First-principles data

Task: estimate the rev-vdW-DF2 result for Pt2SeS3 (P-3m1).
Answer: volume 18.9 Å³ per atom

Q: What does LDA give for the (11-20) surface of Sc4InGaN2 (P-6m2) (8.0 Å film)?
A: The density of states within about 0.2 eV of the Fermi level is 0.684 states/eV per atom.

Task: estimate the PBEsol result for a freestanding sheet of Ni3GaTe2.
Answer: density of states within about 0.4 eV of the Fermi level 0.611 states/eV per atom

Q: What does HSE06 give for a (110) slab of CdSn4Te5 (I4/mmm) (9.4 Å thin film) (remark: doubtful: it includes the strain energy of another functional's geometry)?
A: The surface energy is 0.20 J/m².

Q: What does MEAM (force field) give for VPd (P4/mmm)?
A: The elastic constant C44 is 116.8 GPa, the Poisson's ratio (Hill average) is 0.371, the longitudinal speed of sound in a polycrystal is 5.770 km/s, the transverse speed of sound in a polycrystal is 2.610 km/s and the elastic Debye temperature is 360.5 K.

Task: estimate the r2SCAN result for the (110) surface of YAuCuIn (F-43m) (7.1 Å film).
Answer: mean distance to the nearest neighbour 2.808 Å, distance between the film's outermost nuclei 5.170 Å and shortest distance between two atoms 2.702 Å

Q: What does r²SCAN+rVV10 give for a freestanding sheet of Te2As2S (R-3m) (1-layer-thick film) (remark: doubtful: it includes the strain energy of another functional's geometry)?
A: The formation energy is 0.00 eV per atom.

Task: estimate the r2SCAN result for a neutral vacant titanium site in SrTiO3 (R-3c) (40-atom supercell) (remark: doubtful: the moment doesn't fit the electron count, so bands are partly filled on this k-mesh).
Answer: net spin moment of the cell 3.333 μB and largest spin moment on one atom 0.441 μB

Q: What does SCAN+rVV10 give for a tellurium-for-bismuth substitution in Cs2LiBi (Cmcm) (substitution level 1/8) (remark: doubtful: it includes the strain energy of another functional's geometry)?
A: The substitution energy is -1.02 eV.

Task: estimate the PBEsol result for a molybdenum-for-mercury substitution in stannite Cu2HgGeS4 (substitution level 1/4) (remark: doubtful: the moment doesn't fit the electron count, so bands are partly filled on this k-mesh).
Answer: net spin moment of the cell 1.756 μB and largest spin moment on one atom 0.729 μB

Q: What does r²SCAN+SOC give for Ti2Rh3Cu (P-3m1) (remark: doubtful: it includes the strain energy of another functional's geometry)?
A: The formation energy is -0.73 eV per atom.

Task: estimate the rMS-RPBEl result for HfZr2TiS6O2 (C2).
Answer: formation energy -1.61 eV per atom